ordered Ba$_{0.25}$Ca$_{0.75}$Al$_{2}$ (R3m, rhombohedral) / r2SCAN meta-GGA / states at the Fermi level: 0.48 per eV per atom
ordered BaSn$_{0.5}$Ge$_{1.5}$ (Fmmm, orthorhombic) / r2SCAN meta-GGA / states at the Fermi level: 0.43 per eV per atom
Hf2Ir2Sn (P4/mbm) / r2SCAN meta-GGA / states at the Fermi level: 0.15 per eV per atom
NiRu3P4 (Pm) / r2SCAN meta-GGA / states at the Fermi level: 0.27 per eV per atom
Hf2Ni2Ag (P4/mbm) / r2SCAN meta-GGA / states at the Fermi level: 0.62 per eV per atom
AuNb$_{14}$Ta (P4/mmm, tetragonal) / r2SCAN meta-GGA / states at the Fermi level: 0.90 per eV per atom
Al$_{3}$IrMg$_{2}$ (R-3m, rhombohedral) / r2SCAN meta-GGA / states at the Fermi level: 0.31 per eV per atom
CeZn3 (Pnma) / r2SCAN meta-GGA / states at the Fermi level: 0.94 per eV per atom
Y2MgAg3 (P-3m1) / r2SCAN meta-GGA / states at the Fermi level: 0.62 per eV per atom
Ga$_{2}$In$_{2}$Ca$_{3}$ (C2/m, monoclinic) / r2SCAN meta-GGA / states at the Fermi level: 0.34 per eV per atom
CuPt$_{6}$Pd$_{5}$ (Immm, orthorhombic) / r2SCAN meta-GGA / states at the Fermi level: 1.61 per eV per atom
NbV2Mo6 (P-1) / r2SCAN meta-GGA / states at the Fermi level: 0.54 per eV per atom